{"formula": "α-cristobalite SiO2(101) with a single-silanol surface concentration of 4.9 × 10¹⁴ cm⁻²", "case": "reaction O-BCl2* + N2H4 → O-BCl(NHNH2)* + HCl (co-reactant's ligand exchange; following O-H* + BCl3 → O-BCl2* + HCl; the grafted B is bonded to one O of the surface), 1.63 nm² supercell", "xc": "r2SCAN+rVV10", "ZPE(adsorbed pre-reaction complex) − ZPE(separated reactants) [eV]": 0.14, "vibrational zero-point energy of the separated products relative to the separated reactants [eV]": -0.07}
{"formula": "pristine NiO(100) surface", "case": "etch step SF4(g) → F (on 1 Ni) + SF3 (on 2 Ni and 1 O), with the surface's Ni-O parted (SF4 breaking its S-F bond), 1.38 nm² surface cell", "xc": "r2SCAN+rVV10", "remark": "no Hubbard U; the adsorbed state is a chemically bound adduct; the path starts from an adduct", "zero-point energy change upon adsorption prior to reaction [eV]": 0.01}
{"formula": "bare TiN(100)", "case": "reaction Zr(NMe2)4 → Zr(NMe2)3* + NMe2* (dissociative adsorption), 1.16 nm² cell", "xc": "r2SCAN+rVV10", "remark": "its electronic state is in doubt", "ZPE shift of the initial-state adsorption energy (before reaction) [eV]": 0.04, "change in the product's energy relative to the separated reactants on including ZPE [eV]": -0.01}
{"formula": "LaF3(0001)", "case": "ligand transfer F* + HI → I* + HF, which hands I to a top La atom (originally bonded to 9 F), 1.33 nm² cell", "xc": "r2SCAN+rVV10", "remark": "other bonds change too", "zero-point energy change upon adsorption prior to reaction [eV]": 0.03, "difference in zero-point vibrational energy between the separated products and the separated reactants [eV]": 0.08}
{"formula": "bare GaP (110) surface", "case": "reaction Zn(C2H5)2(g) → ZnC2H5* + C2H5* (dissociative adsorption; ZnC2H5 goes to the P atom and C2H5 to the Ga atom) at two bonded surface atoms (bare Ga and bare P), 1.25 nm² supercell", "xc": "r2SCAN+rVV10", "ZPE(adsorbed pre-reaction complex) − ZPE(separated reactants) [eV]": 0.00, "ZPE correction to ΔE_r, separated reactants → product [eV]": 0.02}
{"formula": "LiF(100) surface", "case": "ligand transfer F* + SnCl4 → Cl* + SnFCl3, which hands Cl to a top Li atom (originally bonded to 5 F), 1.18 nm² surface cell", "xc": "r2SCAN+rVV10", "zero-point energy change upon adsorption prior to reaction [eV]": 0.01, "difference in zero-point vibrational energy between the separated products and the separated reactants [eV]": 0.00}
{"formula": "β-Si3N4(0001) with 6.0 NH2 and 6.0 NH per nm²", "case": "reaction N-Zr(NH2)2(NMe2)* + NH3 → N-Zr(NH2)3* + HNMe2 (co-reactant's ligand exchange; following N-H* + Zr(NMe2)4 → N-Zr(NMe2)3* + HNMe2 and then N-Zr(NMe2)3* + NH3 → N-Zr(NH2)(NMe2)2* + HNMe2 and then N-Zr(NH2)(NMe2)2* + NH3 → N-Zr(NH2)2(NMe2)* + HNMe2; the grafted Zr is bonded to one N, one NH and one NH2 of the surface), 1.50 nm² cell", "xc": "r2SCAN+rVV10", "remark": "includes a rearrangement of the surface", "ZPE(adsorbed pre-reaction complex) − ZPE(separated reactants) [eV]": 0.11}
{"formula": "(100)-oriented Si0.5Ge0.5 with a 2×1 surface whose dimer atoms each carry one Cl", "case": "etch step H(g) → H (on the site's neighbour Si), with the surface's Ge-Si parted (the first reaction of H• near the Ge-Si back bond of (*Si)2(*SiCl)GeCl), near the site: one Si that starts bonded to Si at 2.34, Ge at 2.39, Ge at 2.40 and Ge at 2.40 Å, 1.22 nm² cell", "xc": "r2SCAN+rVV10", "remark": "one random arrangement of the alloy", "zero-point energy term in the adsorption energy of the pre-reaction complex [eV]": 0.03, "zero-point term in the energy of reaction, referenced to the separated reactants [eV]": 0.19}
{"formula": "Si(111):Br", "case": "reaction H(g) + Br* → HBr(g) (abstraction by a radical) at a surface Si atom, 1.15 nm² surface cell", "xc": "r2SCAN+rVV10", "remark": "its electronic state is in doubt", "ZPE shift of the initial-state adsorption energy (before reaction) [eV]": 0.13}
{"formula": "unpassivated β-Ga2O3(010)", "case": "reaction H2O → OH* + H* (dissociative adsorption), 1.37 nm² surface cell", "xc": "r2SCAN+rVV10", "ZPE shift of the initial-state adsorption energy (before reaction) [eV]": 0.07, "change in the product's energy relative to the separated reactants on including ZPE [eV]": 0.10}
{"formula": "CuCl(110) surface", "case": "ligand transfer Cl* + Zn(C2H5)2 → C2H5* + ZnCl(C2H5), which hands C2H5 to a top Cu atom (originally bonded to 3 Cl), 1.60 nm² surface cell", "xc": "r2SCAN+rVV10", "remark": "the whole slab distorted, so it may not be the real surface", "zero-point energy change upon adsorption prior to reaction [eV]": 0.01}
{"formula": "ScF3(100) (6-fold coordinated site)", "case": "ligand transfer F* + Hacac → acac* + HF, which hands acac to a top Sc atom (originally bonded to 6 F), 1.62 nm² surface cell", "xc": "r2SCAN+rVV10", "zero-point energy change upon adsorption prior to reaction [eV]": 0.03, "difference in zero-point vibrational energy between the separated products and the separated reactants [eV]": -0.09}